Computed values

[an optimally tuned hybrid (PBE-based)] KNaAg2(CO3)2 [Cm]: tuned percentage of short-range HF exchange = 34.8 %, spatial spread of the Wannier orbital on which the hybrid functional is tuned = 1.46 Å²
[an optimally tuned hybrid (PBE-based)] vacancy-ordered double perovskite rubidium hexabromoplatinate [Fm-3m, #225]: tuned percentage of short-range HF exchange = 39.9 %, spatial spread of the Wannier orbital on which the hybrid functional is tuned = 3.32 Å²
[an optimally tuned hybrid (PBE-based)] Mg2HfO4 [Imma]: tuned percentage of short-range HF exchange = 31.7 %, spatial spread of the Wannier orbital on which the hybrid functional is tuned = 0.97 Å²
[an optimally tuned hybrid (PBE-based)] ZnBa3ON2 [P4/mmm, #123]: tuned percentage of short-range HF exchange = 12.7 %, spatial spread of the Wannier orbital on which the hybrid functional is tuned = 2.56 Å²
[an optimally tuned hybrid (PBE-based)] CdBiO2I [Amm2, #38]: tuned percentage of short-range HF exchange = 37.2 %, spatial spread of the Wannier orbital on which the hybrid functional is tuned = 3.08 Å²
[an optimally tuned hybrid (PBE-based)] TaAcO4 [I41/a, #88]: tuned percentage of short-range HF exchange = 26.1 %, spatial spread of the Wannier orbital on which the hybrid functional is tuned = 1.12 Å²
[an optimally tuned hybrid (PBE-based)] orthorhombic strontium hydride: tuned percentage of short-range HF exchange = 37.4 %, spatial spread of the Wannier orbital on which the hybrid functional is tuned = 1.84 Å²
[an optimally tuned hybrid (PBE-based)] scandium tantalate [I-4m2, #119]: tuned percentage of short-range HF exchange = 25.4 %, spatial spread of the Wannier orbital on which the hybrid functional is tuned = 1.09 Å²
[an optimally tuned hybrid (PBE-based)] tungsten diselenide [P-6m2, #187]: tuned percentage of short-range HF exchange = 4.2 %, spatial spread of the Wannier orbital on which the hybrid functional is tuned = 4.23 Å²